formula & space group & system & method & remark & result \\
\hline
solid Mo(C5H8N2)2(C5H7N2)2(NtBu)2 (C5H8N2 has SMILES Cc1cc(C)[nH]n1, C5H7N2 has SMILES Cc1cc(C)[n-]n1) & - & molecular crystal, space group Pc, 2 formula units per primitive cell & rev-vdW-DF2 & - & ρ_calc 1.326 g/cm3; unit-cell length along the unique axis 9.636 angstrom \\
H-passivated Si(001)-2×1, except at the reaction site, with a single C atom in the closest non-bonded top-layer site of the same type & - & reaction SiH2Cl2(g) → SiH2Cl* + Cl* (dissociative adsorption) at the two atoms of one dimer (bare Si and bare Si), 2.36 nm² surface cell & HSE06-D3(BJ)//r²SCAN+rVV10 & not checked against measurements & precursor-state adsorption energy before reaction (negative = bound) -0.60 eV; reaction energy ΔE, separated reactants → product -2.56 eV \\
aqueous deprotonation reaction [Cu(C2H8N2)(H2O)]⁺ → [Cu(C2H8N2)(OH)] + H⁺ & - & ligand, in any protonation state: ethylenediamine & r²SCAN-D4/SMD//B3LYP-D4 with no outer waters and a literature proton hydration energy & the same calculation in ωB97M-V/SMD missed its lab check; the method's mean absolute error on like measurements is 4.0 log units & pKa value at 25 °C 10.1 \\
monoclinic hafnium oxide & P2_1/c, monoclinic & B_i defect, charge -2, spin 1/2, about C1 symmetry, nucleus: Hf with 7 O at 2.05 to 2.24 Å, 4.72 Å from the atom with the most spin & HSE & hardly checked against measurements for such a metal; this charge is never the stable one; the orbital term is left out, and may be large; the isotropic part lacks core polarization & hafnium-177 hyperfine interaction tensor eigenvalue closest to zero 18.3 MHz; ¹⁷⁷Hf HFC principal value Aii (second largest in magnitude) 18.9 MHz; hafnium-177 hyperfine interaction tensor eigenvalue farthest from zero 22.6 MHz \\
the gas-phase ion-pair formation e⁻ + InH3(C2H4) → InH3⁻ + C2H4⁺ + e⁻ & - & - & B2GP-PLYP-D3(BJ)//ωB97X-D3(BJ) & not checked against measurements & thermochemical threshold Eth(0 K) 10.15 eV \\
the gas-phase abstraction B(CH3)3 + H → B(CH2)(CH3)2 + H2 & - & - & ωB97M-V//ωB97X-D3(BJ) & this method missed its lab check on activation energies & ΔH‡ (298 K, doublet path, vs. separated reactants) 24.1 kJ/mol \\
amorphous InGaZnO4 of low density (5.53 g/cm³) & - & O atom (bonded to 2 Ga and 1 Zn; 3.93 Å from the defect) at an O vacancy (charge +2; the missing O was bonded to 3 Ga and 1 Zn; nearest metals Ga at 2.1 Å, Zn at 2.3 Å, Ga at 2.4 Å, Ga at 2.4 Å and Ga at 3.1 Å) & r²SCAN & such values missed their lab check; a learned potential made the glass & ¹⁷O quadrupole coupling constant (C_Q) 5.35 MHz; electric field gradient asymmetry parameter 0.33 \\
wurtzite aluminum nitride & - & Ge_N defect, spin state with total moment 3 μB for defect charge +2 and 2 μB for defect charge +1 & HSE & - & total mass-weighted distortion ΔQ (+2/+1) 1.73 amu^½ Å; maximum displacement of any atom between the q = +2 and q = +1 geometries 0.14 angstrom \\
gaseous Ir(CO)2 & - & name: dicarbonyliridium & ωB97M-V//ωB97X-D3(BJ) & - & E(anion//anion) − E(anion//neutral) -0.63 eV \\
chlorine substituted for silicon at the (112)[1-10] symmetrical tilt grain boundary in C11b-structured WSi2 & - & solute coverage of one atom per 0.82 nm² & RPBE & not checked against measurements & Rice-Wang change in work of separation per solute atom, solute at its most stable site on either fracture surface (negative if embrittling) -3.17 eV \\
CCHCHCC adsorbed on Mo/N-terminated β-Mo2N(001) & - & - & optB88-vdW//rev-vdW-DF2 & the same calculation in rev-vdW-DF2 missed its lab check & reaction energy of formation from gaseous CH4 and gaseous H2 5.29 eV \\
amorphous Ga-Zn-O with Ga:Zn = 1:1 & - & Ga atom (with a share of the trapped electrons; neighbours O at 1.88, 1.90 and 1.94 Å; nearest metal Ga at 2.41 Å; 4.46 Å from the defect) at interstitial H (charge -1; as a hydroxyl; nearest metals Ga at 2.4 Å, Ga at 2.5 Å, Zn at 2.5 Å, Ga at 2.7 Å and Ga at 2.9 Å) & r²SCAN & not checked against measurements; a learned potential made the glass; metals trap two of the electrons, and in HSE06 such forms are almost never as stable as charge +1; includes a lasting rearrangement of the glass; without the cell's charged background, about 0.2 eV higher per unit of positive charge; with the core hole its sign may differ & initial-state ΔBE(Ga 1s) vs. the Ga mean in the defect-free film 0.25 eV; Ga 1s BE shift (initial state only, same atom, defective minus pristine) -0.06 eV \\
atomic H on the ferromagnetic Co(0001) surface & - & 2.1 × 10¹⁴ H atoms/cm², lowest-energy position & BEEF-vdW on rescaled rev-vdW-DF2 geometries & the same calculation in rev-vdW-DF2 missed its lab check on pure metals & E_ads(H) vs. ½ H2(g) (exothermic if < 0) -0.34 eV \\
O2CH-loss channel giving rearranged [Sn(O2CH)]⁻ in gas-phase DEA to Sn(O2CH)2 & - & - & B2GP-PLYP-D3(BJ)//ωB97X-D3(BJ) & not checked against measurements & thermochemical threshold Eth(0 K) 3.46 eV \\
bare Cu2O(111) & - & ordered monolayer of the amine C8H19N (R-NH2 → RNH2*, R = octyl) & r²SCAN+rVV10 on rev-vdW-DF2 geometries & this kind of calculation missed its lab check; a non-stoichiometric surface may be more stable; at one density or more, not every molecule is bonded to the surface; at one density or more, includes a rearrangement of the surface & more stable of the coverages 3.23 and 4.84 by energy per molecule 3.23 molecules/nm² \\
oxygen vacancy near the a-HfO2/a-SiO2 interface & - & 1.2 Å into the a-HfO2 from interface 1 & HISS & one site in one model; a metastable level in HSE06; a nearby site is lower; a lower state of another sort isn't counted; a lower structure may be missing; the same calculation in HSE06 missed its lab check & E(+2/+1) − EV, with EV of amorphous HfO2 4.49 eV \\